{"compound": "reaction Mo₂O₂Cl₈(cr) = Mo₂O₂Cl₈(g)", "system": "molecular solid crystallizing in P1̄, primitive cell containing 1 formula unit", "method": "r²SCAN-D4//rev-vdW-DF2", "remark": "the same calculation in rev-vdW-DF2 missed its lab check on differences between like compounds", "static sublimation energy (no vibrations) [kJ/mol]": 98.3, "sublimation enthalpy at 298 K [kJ/mol]": 93.4, "D4 dispersion part of the static sublimation energy [kJ/mol]": 66.9}
{"compound": "sublimation 1/2 Ga2(dmae)2Cl4(s) → GaC4Cl2H10NO(g)", "system": "molecular crystal, space group P21/c, Z = 2 in the primitive cell", "method": "r²SCAN+rVV10//rev-vdW-DF2", "remark": "the same calculation in rev-vdW-DF2 missed its lab check on differences between like compounds", "static sublimation energy (no vibrations) [kJ/mol]": 152.6, "sublimation enthalpy at 298 K [kJ/mol]": 146.1}
{"compound": "solid Hf(C7H13N2)2(NMe2)2 (C7H13N2 has SMILES CN=C(C)C=C(C)[N-]C)", "system": "molecular crystal, space group P21/c, 4 formula units per primitive cell, hypothetical packing copied from the Zr analogue", "method": "rev-vdW-DF2", "remark": "this method missed its lab check on differences between like compounds; this functional's sublimation energies depend on the pseudopotentials", "static sublimation energy (no vibrations) [kJ/mol]": 136.9, "sublimation enthalpy at 298 K (estimated as the static energy minus 2RT) [kJ/mol]": 132.0, "energy to separate the crystal into unrelaxed molecules [kJ/mol]": 141.9, "energy change of a free molecule on relaxing from its shape in the crystal [kJ/mol]": -4.9}
{"compound": "the sublimation 2 Sn(Me)3(OH)(s) → Sn2C6H20O2(g)", "system": "chain structure, space group P21, an ordered model of a disordered crystal", "method": "PBE0-D4//rev-vdW-DF2", "remark": "the same calculation in rev-vdW-DF2 missed its lab check on differences between like compounds", "static sublimation energy (no vibrations) [kJ/mol]": 152.8, "sublimation enthalpy at 298 K [kJ/mol]": 144.8}
{"compound": "solid-state Ru₃(CO)₁₀(NO)₂", "system": "molecular crystal, space group P21/c, Z = 4 in the primitive cell", "method": "PBE0-D4//rev-vdW-DF2", "remark": "the same calculation in rev-vdW-DF2 missed its lab check on differences between like compounds; the crystal wasn't fully relaxed", "static sublimation energy (no vibrations) [kJ/mol]": 108.7, "sublimation enthalpy at 298 K (estimated as the static energy minus 2RT) [kJ/mol]": 103.7, "D4 dispersion part of the static sublimation energy [kJ/mol]": 124.4}
{"compound": "the sublimation Rh2(cod)2Cl2(s) → Rh2(cod)2Cl2(g)", "system": "molecular crystal, space group P21/c, 4 formula units per primitive cell", "method": "r²SCAN-D4//rev-vdW-DF2", "remark": "the same calculation in rev-vdW-DF2 missed its lab check on differences between like compounds", "static sublimation energy (no vibrations) [kJ/mol]": 133.0, "sublimation enthalpy at 298 K (estimated as the static energy minus 2RT) [kJ/mol]": 128.1, "D4 dispersion part of the static sublimation energy [kJ/mol]": 90.1}
{"compound": "solid Sn(C7H11N2)2 (C7H11N2 has SMILES CN(C)Cc1ccc[n-]1)", "system": "molecular crystal, space group P21/c, Z = 4 in the primitive cell", "method": "rev-vdW-DF2", "remark": "this method missed its lab check on differences between like compounds; this functional's sublimation energies depend on the pseudopotentials", "static sublimation energy (no vibrations) [kJ/mol]": 128.1, "sublimation enthalpy at 298 K (estimated as the static energy minus 2RT) [kJ/mol]": 123.1, "energy to separate the crystal into unrelaxed molecules [kJ/mol]": 132.4, "energy change of a free molecule on relaxing from its shape in the crystal [kJ/mol]": -4.3}
{"compound": "solid Cu(C5H2F7N2)2 (C5H2F7N2 has SMILES N=C(C(F)=C([NH-])C(F)(F)F)C(F)(F)F)", "system": "molecular crystal, space group P21/c, Z = 2 in the primitive cell", "method": "r²SCAN-D4//rev-vdW-DF2", "remark": "the same calculation in rev-vdW-DF2 missed its lab check on differences between like compounds", "static sublimation energy (no vibrations) [kJ/mol]": 132.4, "sublimation enthalpy at 298 K [kJ/mol]": 128.1, "D4 dispersion part of the static sublimation energy [kJ/mol]": 73.0}
{"compound": "the sublimation 1/2 Ga2(C7H10F6NO2)2(Me)4(s) → GaC9F6H16NO2(g) (C7H10F6NO2 has SMILES COCCNCC([O-])(C(F)(F)F)C(F)(F)F)", "system": "molecular crystal, space group P21/c, 2 formula units per primitive cell, hypothetical packing copied from the In analogue", "method": "r²SCAN-D4//rev-vdW-DF2", "remark": "the same calculation in rev-vdW-DF2 missed its lab check on differences between like compounds; the molecule's bonds changed as the crystal relaxed, so its structure may be wrong; the molecule's bonding changes as it leaves the crystal", "static sublimation energy (no vibrations) [kJ/mol]": 106.8, "sublimation enthalpy at 298 K (estimated as the static energy minus 2RT) [kJ/mol]": 101.9}
{"compound": "reaction AlCl₃(cr) = AlCl₃(g)", "system": "layered C2/m structure, 2 f.u. per primitive cell", "method": "PBE0-D4//rev-vdW-DF2", "remark": "the same calculation in rev-vdW-DF2 missed its lab check on differences between like compounds", "static sublimation energy (no vibrations) [kJ/mol]": 136.3, "sublimation enthalpy at 298 K [kJ/mol]": 132.1, "D4 dispersion part of the static sublimation energy [kJ/mol]": 69.6}
{"compound": "solid Mo(C11H19N2)2(NtBu)2 (C11H19N2 has SMILES CC(C)(C)c1cc(C(C)(C)C)[n-]n1)", "system": "molecular crystal, space group P21/c, Z = 4 in the primitive cell", "method": "r²SCAN-D4//rev-vdW-DF2", "remark": "the same calculation in rev-vdW-DF2 missed its lab check on differences between like compounds", "static sublimation energy (no vibrations) [kJ/mol]": 130.0, "sublimation enthalpy at 298 K (estimated as the static energy minus 2RT) [kJ/mol]": 125.0, "D4 dispersion part of the static sublimation energy [kJ/mol]": 102.2}
{"compound": "solid Rh(C11H18P)(CO) (C11H18P has SMILES CCP(CC)CCc1cc[cH-]c1)", "system": "molecular crystal, space group Pna21, 4 formula units per primitive cell", "method": "r²SCAN+rVV10//rev-vdW-DF2", "remark": "the same calculation in rev-vdW-DF2 missed its lab check on differences between like compounds", "static sublimation energy (no vibrations) [kJ/mol]": 120.4, "sublimation enthalpy at 298 K (estimated as the static energy minus 2RT) [kJ/mol]": 115.4}
{"compound": "sublimation Ga2(mmp)2Cl4(s) → Ga2(mmp)2Cl4(g)", "system": "molecular crystal, space group P21/c, Z = 2 in the primitive cell", "method": "PBE0-D4//rev-vdW-DF2", "remark": "the same calculation in rev-vdW-DF2 missed its lab check on differences between like compounds", "static sublimation energy (no vibrations) [kJ/mol]": 134.4, "sublimation enthalpy at 298 K [kJ/mol]": 129.3, "D4 dispersion part of the static sublimation energy [kJ/mol]": 127.6}
{"compound": "solid-state SiI₄", "system": "molecular crystal, space group Pa-3, 8 formula units per primitive cell", "method": "rev-vdW-DF2", "remark": "this method missed its lab check on differences between like compounds; this functional's sublimation energies depend on the pseudopotentials", "static sublimation energy (no vibrations) [kJ/mol]": 87.1, "sublimation enthalpy at 298 K [kJ/mol]": 82.2, "energy to separate the crystal into unrelaxed molecules [kJ/mol]": 87.4, "energy change of a free molecule on relaxing from its shape in the crystal [kJ/mol]": -0.3}
{"compound": "solid Ga(C14H26N3)(Me)2 (C14H26N3 has SMILES CC(C)(C)NCc1ccc(CNC(C)(C)C)[n-]1)", "system": "molecular crystal, space group P-1, 2 formula units per primitive cell, hypothetical packing copied from the Al analogue", "method": "r²SCAN+rVV10//rev-vdW-DF2", "remark": "the same calculation in rev-vdW-DF2 missed its lab check on differences between like compounds", "static sublimation energy (no vibrations) [kJ/mol]": 141.7, "sublimation enthalpy at 298 K (estimated as the static energy minus 2RT) [kJ/mol]": 136.7}
{"compound": "solid Er(C11H20NO2)3 (C11H20NO2 has SMILES COCCN=C(C)C=C([O-])C(C)(C)C)", "system": "molecular crystal, space group P1̄, Z = 2 in the primitive cell", "method": "r²SCAN+rVV10//rev-vdW-DF2", "remark": "the same calculation in rev-vdW-DF2 missed its lab check on differences between like compounds", "static sublimation energy (no vibrations) [kJ/mol]": 193.6, "sublimation enthalpy at 298 K (estimated as the static energy minus 2RT) [kJ/mol]": 188.7}